First-principles data

Formula & System & Method & Remark & Energy change on adsorption of the intact molecule (negative if bound) [eV] \\
\hline
bare (110) face of tungsten & tetrakis(dimethylamido)hafnium adsorbed on a full inhibitor layer of CF3C2H4SH (bound by CF3C2H4SH → C3H4SF3* + ½ H2; 6.1 per nm²), less one molecule per cell,, surface cell area 1.48 nm² & optB88-vdW//r²SCAN+rVV10 & not checked against measurements; the reference layer relaxed to a lower form & -0.83 \\
bare Cu(100) & MoCl5 adsorbed on a full inhibitor layer of aniline (bound by aniline → C6H6N* + ½ H2; 3.9 per nm²), less one molecule per cell,, 1.01 nm² cell & r²SCAN+rVV10 & not checked against measurements; the inhibitors move aside, over an unknown barrier & -3.80 \\
bare (0001) face of ruthenium & tetrakis(dimethylamido)hafnium adsorbed on a full inhibitor layer of butyl(dimethylamino)dimethylsilane (bound by SiMe2(nBu)(NMe2) → SiC8H20N* + ½ H2; 1.9 per nm²), less one molecule per cell,, surface cell area 1.57 nm² & optB88-vdW//r²SCAN+rVV10 & not checked against measurements; the inhibitors move aside, over an unknown barrier & -1.99 \\
clean a-HfO2 surface & tricarbonyl(trimethylenemethane)ruthenium adsorbed on a full inhibitor layer of aniline (bound by aniline → C6H6N* + H*; 1.7 per nm²), less one molecule per cell,, surface cell area 1.19 nm² & ωB97M-V//r²SCAN+rVV10 & not checked against measurements; one patch of a glass that a learned potential made; the reference layer relaxed to a lower form & -1.13 \\